formula & symmetry & case & functional & result \\
\hline
InTe & Fm$\bar{3}$m & +2% uniaxial strain parallel to [110] & DFT (PBEsol) & N(E) within ~0.2 eV of E$_{F}$ 0.464 states/eV per atom; mean magnitude of the group velocity on the Fermi surface 9.969 10⁵ m/s; strain-induced change in total energy 1.506 meV atom⁻¹; uniaxial stress (tension positive) 0.823 GPa \\
TiAu$_{3}$ & Pm$\bar{3}$m & - & r2SCAN+SOC & N(E) within ~0.2 eV of E$_{F}$ 0.940 states/eV per atom; max. atomic spin moment m$_{s}$ 1.283 Bohr magnetons; largest magnitude of the atomic orbital moment μ$_{L}$ 0.060 Bohr magnetons \\
Zr6CSb & R-3 & - & HISS & N(E) within ~0.2 eV of E$_{F}$ 0.294 states/eV per atom; Hill shear modulus 66.79 GPa; Young's modulus E in the Hill approximation 169.6 GPa; C$_{11}$ 214.4 GPa; C$_{12}$ 72.57 GPa; C$_{13}$ 77.60 GPa \\
CaPt$_{3}$B & P4mm & - & AM05 & N(E) within ~0.2 eV of E$_{F}$ 0.336 states/eV per atom \\